* lanthanum iron antimonide (La3FeSb6) (C222): DFT (r2SCAN) altermagnetic (AM) stabilisation energy ΔE = min(E_non-AM) − min(E_AM) 1.7 meV per magnetic atom, mean altermagnetic spin-splitting energy ⟨ΔE⟩ 0.018 eV, max. AM spin splitting 0.11 eV, maximum spin polarization of the current over all directions 3 %
* manganese tungsten iodide (MnWI5) (C222_1): r²SCAN+U+rVV10 altermagnetic (AM) stabilisation energy ΔE = min(E_non-AM) − min(E_AM) 0.2 meV per magnetic atom, mean altermagnetic spin-splitting energy ⟨ΔE⟩ 0.024 eV, max. AM spin splitting 0.16 eV
* molybdenum technetium iron boride (MoTcFeB2) (Cmmm): DFT (r2SCAN) altermagnetic (AM) stabilisation energy ΔE = min(E_non-AM) − min(E_AM) 64.3 meV per magnetic atom, mean altermagnetic spin-splitting energy ⟨ΔE⟩ 0.088 eV, max. AM spin splitting 0.67 eV, maximum spin polarization of the current over all directions 7 %
* NiCoO(CN2) (Pmn2_1): DFT (r2SCAN) altermagnetic (AM) stabilisation energy ΔE = min(E_non-AM) − min(E_AM) 53.9 meV per magnetic atom, mean altermagnetic spin-splitting energy ⟨ΔE⟩ 0.029 eV, max. AM spin splitting 0.22 eV
* MnFeO2(OH)2 (Fdd2): DFT (r2SCAN) altermagnetic (AM) stabilisation energy ΔE = min(E_non-AM) − min(E_AM) 8.6 meV per magnetic atom, max. AM spin splitting 0.49 eV
* vanadium molybdenum bromide (VMoBr6) (P4_2/m): DFT (r2SCAN) altermagnetic (AM) stabilisation energy ΔE = min(E_non-AM) − min(E_AM) -16.7 meV per magnetic atom, mean altermagnetic spin-splitting energy ⟨ΔE⟩ 0.000 eV, max. AM spin splitting 0.00 eV, maximum spin polarization of the current over all directions 0.0 %
* iron fluoride (FeF3) (Imma): r²SCAN+U altermagnetic (AM) stabilisation energy ΔE = min(E_non-AM) − min(E_AM) 40.9 meV per magnetic atom
* cobalt fluoride (CoF3) (Ccce): r²SCAN+U altermagnetic (AM) stabilisation energy ΔE = min(E_non-AM) − min(E_AM) 18.0 meV per magnetic atom, mean altermagnetic spin-splitting energy ⟨ΔE⟩ 0.027 eV, max. AM spin splitting 0.18 eV
* La2CuSnO6 (P21/c): DFT (r2SCAN) altermagnetic (AM) stabilisation energy ΔE = min(E_non-AM) − min(E_AM) 0.0 meV per magnetic atom, mean altermagnetic spin-splitting energy ⟨ΔE⟩ 0.012 eV, max. AM spin splitting 0.06 eV
* InVI3 (R3c): DFT (r2SCAN) altermagnetic (AM) stabilisation energy ΔE = min(E_non-AM) − min(E_AM) 2.8 meV per magnetic atom, max. AM spin splitting 0.10 eV
* iron titanium oxide (FeTiO3) (Cc): r²SCAN+U altermagnetic (AM) stabilisation energy ΔE = min(E_non-AM) − min(E_AM) 1.6 meV per magnetic atom, mean altermagnetic spin-splitting energy ⟨ΔE⟩ 0.019 eV, max. AM spin splitting 0.07 eV
* TlCoCl3 (R-3c): r²SCAN+U altermagnetic (AM) stabilisation energy ΔE = min(E_non-AM) − min(E_AM) 21.6 meV per magnetic atom
* hematite (Fe2O3): DFT (r2SCAN) altermagnetic (AM) stabilisation energy ΔE = min(E_non-AM) − min(E_AM) 114.6 meV per magnetic atom
* Cu2Fe2TeSeS2 (C2): DFT (PBEsol) altermagnetic (AM) stabilisation energy ΔE = min(E_non-AM) − min(E_AM) 85.2 meV per magnetic atom, mean altermagnetic spin-splitting energy ⟨ΔE⟩ 0.092 eV, max. AM spin splitting 0.46 eV, maximum spin polarization of the current over all directions 5 %
* Fe2OCl2 (Fddd): PBE+U altermagnetic (AM) stabilisation energy ΔE = min(E_non-AM) − min(E_AM) 9.6 meV per magnetic atom, mean altermagnetic spin-splitting energy ⟨ΔE⟩ 0.072 eV, max. AM spin splitting 0.30 eV
* iron oxide (FeO) (P4_2/mmc): DFT (r2SCAN) altermagnetic (AM) stabilisation energy ΔE = min(E_non-AM) − min(E_AM) 45.0 meV per magnetic atom, mean altermagnetic spin-splitting energy ⟨ΔE⟩ 0.507 eV, max. AM spin splitting 1.50 eV, maximum spin polarization of the current over all directions 69 %